Calculated properties

GGA-PBE gives WO3 (Cmcm) (+1.2% uniaxial strain along [001]) an energy relative to the unstrained cell of 2.166 meV/atom and a uniaxial stress, positive in tension of 4.215 GPa. LDA gives orthorhombic tungsten molybdenum silicide (W$_{2}$MoSi$_{6}$) (C222, no. 21) (ε$_{biax}$ = +1% in the (001) plane) (remark: doubtful: it includes the strain energy of another functional's geometry) an energy relative to the unstrained cell of 7.043 meV/atom. PET-OMat-S (machine-learned potential) predicts that InGaAl2O6 (R3, No. 146) ((0001)-plane biaxial strain: +1.6%, cell clamped out of plane) has an energy relative to the unstrained cell of 7.902 meV/atom and a mean in-plane stress, positive in tension of 7.592 GPa. SevenNet-0+D3(BJ) (machine-learned potential) gives rhombohedral gallium sulfide (GaS) (R$\bar{3}$m, no. 166) ((0001) plane strained biaxially by +2.4%, remaining dimensions unchanged) an energy relative to the unstrained cell of 9.023 meV/atom and a mean in-plane stress, positive in tension of 2.591 GPa. PET-OMat-S+D3(BJ) (machine-learned potential) gives trigonal tin platinum sulfide (SnPt$_{2}$S$_{6}$) (P$\bar{3}$m1, no. 164) ((0001) plane strained biaxially by +2%, remaining dimensions unchanged) an energy relative to the unstrained cell of 10.46 meV/atom and a mean in-plane stress, positive in tension of 4.212 GPa. GGA-PBE predicts that η-AuSn$_{4}$ (Ccce, no. 68) (ε$_{biax}$ = -1.5% in the (001) plane) (remark: doubtful) has an energy relative to the unstrained cell of 2.533 meV/atom. GGA-PBEsol gives tetragonal hafnium zirconium titanium oxide (Hf$_{2}$ZrTiO$_{8}$) (P$\bar{4}$2m, no. 111) (-1% [110] uniaxial strain) an energy relative to the unstrained cell of 0.330 meV/atom and a uniaxial stress, positive in tension of -0.845 GPa. EAM (force field) predicts that trigonal Ta-Ti-Co compound Ta$_{2}$TiCo$_{9}$ (P$\bar{3}$m1, no. 164) (+1.2% [0001] uniaxial strain) has an energy relative to the unstrained cell of 1.457 meV/atom and a uniaxial stress, positive in tension of 3.135 GPa.